{"compound": "near-surface diffusion of F away from the bulk in Ni/Si-terminated NiSi(010)", "system": "axes b < a < c, the most weakly bound atom of an adsorbed layer of 5.2 F atoms/nm² (3 per cell), with the others left on the surface, from its most stable site up to 2.15 Å deep to that on the surface", "method": "BEEF-vdW on rescaled rev-vdW-DF2 geometries", "remark": "not checked against measurements; a host atom moved far off its site; metastable, as a structure with a displaced host atom lies lower; the saddle leads to a state with a displaced host atom; not the effective barrier, as the route passes a lower minimum that would trap the atom", "energy of the saddle point relative to the starting site, without zero-point energy [eV]": 0.11}
{"compound": "pre-reaction minimum on the gas-phase Nb(N(CH3)2)5 + H → Nb(CH3NCH2)(N(CH3)2)4 + H2 abstraction pathway", "system": "doublet", "method": "PW6B95-D3(BJ)//ωB97X-D3(BJ)", "remark": "not checked against measurements", "ΔH(298 K) relative to separated reactants [kJ/mol]": -55.3}
{"compound": "gaseous PCl3", "system": "name: phosphorus trichloride", "method": "binary-encounter-Bethe (BEB) theory on G0W0 levels//ωB97X-D3(BJ)", "remark": "not checked against measurements", "Maxwellian electron-impact ionization rate coefficient at Te = 2 eV [m³/s]": 2.5e-16, "Maxwellian electron-impact ionization rate coefficient at Te = 3 eV [m³/s]": 2.4e-15, "Maxwellian electron-impact ionization rate coefficient at Te = 5 eV [m³/s]": 1.7e-14, "Maxwellian electron-impact ionization rate coefficient at Te = 10 eV [m³/s]": 9.5e-14}
{"compound": "amorphous Ga-Zn mixed oxide with a molar Ga-to-Zn ratio of 1:2", "system": "O atom (bonded to 3 Ga and 1 Zn; 2.91 Å from the defect) at an O vacancy (charge +2; the missing O was bonded to 2 Ga and 1 Zn; nearest metals Zn at 2.8 Å, Ga at 2.9 Å, Ga at 3.0 Å, Zn at 3.0 Å and Ga at 3.3 Å)", "method": "LAK on r2SCAN geometries", "remark": "such values missed their lab check; a learned potential made the glass; includes a lasting rearrangement of the glass", "nuclear quadrupole coupling constant C_Q of ¹⁷O [MHz]": -1.98}
{"compound": "an As vacancy with added 2 H near the interface of Al2O3 on cation-terminated In0.5Ga0.5As(001)", "system": "2.0 Å into the In0.5Ga0.5As from interface 1, the upper cation-terminated (001) face of In0.5Ga0.5As against Al2O3", "method": "DFT-r2SCAN", "remark": "one site in one model; shallow levels aren't counted; includes a wider rearrangement of the stack", "charge state stable throughout the band gap of In0.5Ga0.5As [e]": 1}
{"compound": "germanium-doped cubic SrTiO3 (space group Pm-3m), 12.5% Ti-site substitution, 2.1×10²¹ cm⁻³", "system": "periodic array of neutral dopants, at the undoped r2SCAN lattice, no spin-orbit coupling", "method": "DFT-r2SCAN", "remark": "not checked against measurements", "root-mean-square matrix element for electron scattering by dopants, multiplied by the cell volume, at wavevector transfer 0.80 Å⁻¹ and 0.09 eV from the band edge [eV Å³]": 85}
{"compound": "a-InGaZnO (In:Ga:Zn = 5:1:6)", "system": "O atom (bonded to 1 In and 3 Zn; to 1 In and 2 Zn without the defect; 3.93 Å from the defect) at interstitial H (charge +1; as a hydroxyl; nearest metals Zn at 2.2 Å, In at 2.5 Å, Zn at 2.5 Å, In at 2.5 Å and In at 2.6 Å)", "method": "DFT-r2SCAN", "remark": "such values missed their lab check; a learned potential made the glass", "nuclear quadrupole coupling constant C_Q of ¹⁷O [MHz]": -3.11, "quadrupole asymmetry parameter η": 0.45}
{"compound": "amorphous In-Zn mixed oxide with a molar In-to-Zn ratio of 1:1", "system": "metal with a share of the trapped electrons at an O vacancy holding one H (charge -1; with two electrons trapped on metals)", "method": "HSE06 ΔSCF on r2SCAN geometries", "remark": "not checked against measurements; a learned potential made the glass; most sites may ionize in a larger cell; most sites are probably less stable than at charge +1", "site-to-site variation (1σ) in the Zn 2p core-level shift across the 7 sites where the atom in question is Zn [eV]": 0.34}
{"compound": "a-InGaZnO (In:Ga:Zn = 1:4:1)", "system": "Ga atom (bonded to 5 O at 1.84 to 2.03 Å), defect-free, quenched sample 4", "method": "HSE06 on r2SCAN geometries", "remark": "such values missed their lab check; a learned potential made the glass", "NQCC C_Q for Ga-71 [MHz]": -8.5}
{"compound": "a shorted capacitor of polar (Pca21) ZrO2 (111) between Au(111) electrodes", "system": "6 cation planes thick, fcc Au strained to fit the film, abrupt single-domain model, polarization counted from cubic fluorite", "method": "PBEsol with a finer k-mesh on r2SCAN+rVV10 geometries", "remark": "the same calculation in HSE06 missed its lab check; the electrode is strained by up to 6.8%; an electrode reconstructed", "n-type Schottky barrier with polarisation pointing away from the interface [eV]": 1.88, "EC − EF at the interface that the polarisation points towards [eV]": 1.59, "Schottky barrier for holes ΦBp (P away from the contact) [eV]": 1.97, "p-type Schottky barrier with polarisation pointing towards the interface [eV]": 2.26}
{"compound": "amorphous Ga-Zn mixed oxide with a molar Ga-to-Zn ratio of 1:5", "system": "10 non-hydroxyl O atoms (those within 4 Å of the defect) at interstitial H (charge -1; as a hydroxyl; nearest metals Zn at 2.3 Å, Zn at 2.3 Å, Zn at 2.4 Å, Zn at 2.6 Å and Zn at 2.9 Å)", "method": "DFT-r2SCAN", "remark": "not checked against measurements; a learned potential made the glass; it may ionize in a larger cell; metals trap two of the electrons, and in HSE06 such forms are almost never as stable as charge +1; includes a lasting rearrangement of the glass; without the cell's charged background, about 0.2 eV higher per unit of positive charge", "mean O 1s ΔBE (initial state, same atoms, defective minus defect-free) [eV]": 0.04}
{"compound": "HfZrO4", "space_group": "Pc", "system": "Ta on Hf's site, polar orthorhombic phase, Hf and Zr in alternate (001) planes, charge 0, spin 1/2, about C1 symmetry, nucleus: Zr with 7 O at 2.04 to 2.26 Å, 3.92 Å from the atom with the most spin", "method": "PBEsol on HSE06 geometries", "remark": "not checked against measurements", "CQ(⁹¹Zr) [MHz]": 17.2}
{"compound": "aqueous reaction between the OH⁻ anion and SiH(SiH3)F-H (a cluster analogue of silicon) that breaks the Si–H bond", "system": "3 further explicit waters, etchant at 1 mol/L, associative path", "method": "DLPNO-CCSD(T)/CBS//B3LYP-D4 plus ωB97M-V/SMD solvation", "remark": "this method missed its lab check; no saddle was found, so a constrained structure stands in for it", "Gibbs free energy of the first transition state (Si-O bond formation and H transfer) relative to the separated reactants at 25 °C [kJ/mol]": 31.6, "Gibbs free energy of TS2 (Si–H bond cleavage) relative to the separated reactants at 25 °C [kJ/mol]": 29.6}
{"compound": "clean (10-10) surface of GaN", "system": "surface Ga atom (bonded to 3 N, and to O of the adsorbate; level with the adsorbate-free surface's top heavy atom; one of 2 alike) beside reacted HCOOH (split into CHO2 (on Ga) and H (on N)), coverage 1.01 per nm²", "method": "r2SCAN+rVV10", "remark": "other products may be lower", "shortest Ga-N bond distance [Å]": 1.84, "d_max(Ga–N) [Å]": 1.95, "Ga–O bond length to the adsorbate [Å]": 1.97}
{"compound": "adsorbate-free β-Si3N4(0001)", "system": "C atom (in C4F5; bonded to 2 F and 2 C) of reacted octafluorocyclobutane (split into C4F5 (on N and Si) and 3 × F (on Si)), coverage 0.67 per nm²", "method": "r2SCAN ΔSCF on r2SCAN+rVV10 geometries", "remark": "not checked against measurements; the surface is metastable, as it has a lower form; other products may be lower; less sure, as electrons probably drifted into a level that the hole pulls down", "core-level C 1s binding-energy shift (relative to C bonded to 2 F and 2 C in gaseous C4F8) [eV]": -1.79, "final-state (screening) part of the C 1s shift (relative to C bonded to 2 F and 2 C in gaseous C4F8) [eV]": -2.33}
{"compound": "initially clean Ge(100)-p(2×2) (asymmetric dimers) with 15.6 F/nm² added", "system": "recoil ejection of GeF3 from the surface, kick along the outward normal to the group GeF3 as a whole, which has 1 Ge-Ge bond to the surface and whose Ge lies 1.12 Å below the highest atom, 1.28 nm² cell at 0 K", "method": "DFT-r2SCAN", "length of its Ge-Ge bond to the surface (before the kick) [Å]": 2.41, "pre-kick mean Ge-F bond length in the group [Å]": 1.75, "pre-recoil total Bader charge of the fragment [e]": -0.15}
{"compound": "Ta (elemental tantalum)", "space_group": "P4_2/mnm", "system": "Cr impurity", "method": "DFT-r2SCAN", "remark": "this method missed its lab check", "Q_int (equilibrium, from the most stable site) [eV]": 3.65}
{"compound": "(100)-oriented Si0.5Ge0.5 with a 2×1 surface whose dimer atoms each carry one H", "system": "etch step (*GeH)(*Si)2SiH + F2(g) → (*GeH)(*Si)SiHF + *SiF (F2 breaking the Si-Si back bond), at the Si that starts bonded to H at 1.49, Si at 2.35, Si at 2.36 and Ge at 2.46 Å, whose 2.36 Å bond breaks, 1.22 nm² cell", "method": "RPBE//r2SCAN+rVV10", "remark": "not checked against measurements; one random arrangement of the alloy", "E_rxn (product minus isolated reactants) [eV]": -6.16}
{"compound": "BiSbTe3", "space_group": "P2/m", "system": "substitutional Gd impurity at the Bi site, an ordered alloy", "method": "r2SCAN+rVV10", "gadolinium Bader net charge at a total defect charge of 0 [e]": 1.72}
{"compound": "interstitial H near the interface of Hf0.5Zr0.5O2/SiO2 on Si(001)", "system": "0.7 Å into the amorphous SiO2 from interface 2, the first interface of SiO2 with Hf0.5Zr0.5O2, bonded to 1 O at charge +1, bonded to 1 Hf at charge -1", "method": "HISS", "remark": "one site in one model; one charge is only metastable; the H stays a proton, with its electrons on the stack's own atoms; its depth differs with its charge; the same calculation in HSE06 missed its lab check", "defect level (0/-1) above EV of silicon [eV]": -1.37}
{"compound": "a-InGaZnO (In:Ga:Zn = 3:2:1)", "system": "12 Zn atoms, defect-free, quenched sample 8", "method": "DFT-r2SCAN", "remark": "not checked against measurements; a learned potential made the glass", "average initial-state chemical shift in Zn 1s binding energy for the 8 sites that are 4-fold coordinated by oxygen, referenced to the mean over all zinc sites [eV]": 0.04, "average initial-state chemical shift in Zn 1s binding energy for the 4 sites that are 5-fold coordinated by oxygen, referenced to the mean over all zinc sites [eV]": -0.08}
{"compound": "amorphous Ga2O3", "system": "O atom (bonded to 3 Ga; 3.44 Å from the defect) at interstitial H (charge -1; as a hydroxyl; nearest metals Ga at 2.4 Å, Ga at 2.4 Å, Ga at 2.9 Å, Ga at 3.3 Å and Ga at 3.4 Å)", "method": "LAK on r2SCAN geometries", "remark": "such values missed their lab check; a learned potential made the glass; metals trap two of the electrons; includes a lasting rearrangement of the glass", "nuclear quadrupole coupling constant C_Q of ¹⁷O [MHz]": 5.25}
{"compound": "alpha-aluminum(III) oxide", "system": "Fe interstitial defect, charge +1, 3 unpaired electrons, no free-carrier scattering, 1e20 defects/cm³, 300 K, relaxation-time approximation", "method": "HSE06 (partly with r2SCAN force constants) + T-matrix and Boltzmann transport", "remark": "the same calculation in r2SCAN missed its lab check on dopants that give free carriers; the defect's scattering is probably a little low; leaves out scattering by the defect's spin or reorientation", "cut-off frequency below which phonon modes account for 50% of the lattice heat conduction [THz]": 3.9, "cutoff phonon mean free path for 50% accumulation of κ_lat [nm]": 49}
{"compound": "bare (110) surface of RuAl", "system": "ordered monolayer of the carboxylic acid C8H8O2 (R-COOH → RCOO* + ½ H2, R = benzyl), 3.99 molecules per nm², 2 per cell", "method": "rev-vdW-DF2", "remark": "this kind of calculation missed its lab check; r2SCAN+rVV10's magnetism here may be an artefact", "coating thickness t (highest atom of the surface before coating to highest atom of the monolayer, H ignored) [Å]": 6.6}